Computed values

Calculations on MgZnSiO4 in Imma (-1.2% uniaxial strain along [010]) with rigid-ion Morse (force field) yield a strain energy of 1.174 meV per atom and a uniaxial stress (+ tensile, − compressive) of -3.319 GPa.
With PET-MAD-S 1.6 (machine-learned potential), we obtain for ordered Zr₀.₅Ti₀.₅O₂ in No. 65 ((100) in-plane biaxial strain of +1.6%) a strain energy of 9.310 meV per atom and a ⟨σ∥⟩ (tension positive) of 7.850 GPa.
Calculations on Sr2TiSnO6 in P4/mmm (+1% uniaxial strain along [100]) with PBEsol yield a strain energy of 0.900 meV per atom and a uniaxial stress (+ tensile, − compressive) of 2.484 GPa.
With r2SCAN, we obtain for costibite CoSSb ((100) in-plane biaxial strain of -3%) a strain energy of 27.30 meV per atom and a ⟨σ∥⟩ (tension positive) of -8.914 GPa.
Calculations on ordered In₀.₅Al₀.₅P₀.₅Sb₀.₅ in No. 156 (+2.25% biaxial strain in (112̄0), no Poisson relaxation) with PBEsol yield a strain energy of 11.32 meV per atom and a ⟨σ∥⟩ (tension positive) of 2.859 GPa.
Calculations on LaH2F in P6/mmm (-2% uniaxial strain along [11-20]) with PW91 yield a strain energy of 2.399 meV per atom and a uniaxial stress (+ tensile, − compressive) of -1.981 GPa.
With PBE, we obtain for tetragonal BaTiO3 in P4mm (-3.6% biaxial strain in the (001) plane, other dimensions held) a strain energy of 46.17 meV per atom and a ⟨σ∥⟩ (tension positive) of -16.40 GPa.
With LAK, we obtain for Mg3SeTe2 in Imm2 (+2.25% biaxial strain in the (010) plane) a strain energy of 7.175 meV per atom and a ⟨σ∥⟩ (tension positive) of 1.621 GPa.
Calculations on ordered Ga₀.₇₅Al₀.₂₅N in No. 215 (+1.6% biaxial strain in (001), no Poisson relaxation) with PET-MAD-S 1.6+D3(BJ) (machine-learned potential) yield a strain energy of 7.547 meV per atom and a ⟨σ∥⟩ (tension positive) of 6.614 GPa.
Calculations on KGe3P3 in Pmc21 (+2.4% biaxial strain in the (001) plane, other dimensions held) with PET-MAD-S 1.6+D3(BJ) (machine-learned potential) yield a strain energy of 7.071 meV per atom and a ⟨σ∥⟩ (tension positive) of 1.764 GPa.
With PET-OMat-S+D3(BJ) (machine-learned potential), we obtain for BiSbTe3 in R3m (+0.75% uniaxial strain along [1-100]) a strain energy of 0.221 meV per atom and a uniaxial stress (+ tensile, − compressive) of 0.282 GPa.
With PBE, we obtain for BaPbSeTe in No. 160 (uniaxially strained by +1% along [0001], zero transverse strain) a strain energy of 0.546 meV per atom and a uniaxial stress (+ tensile, − compressive) of 0.524 GPa.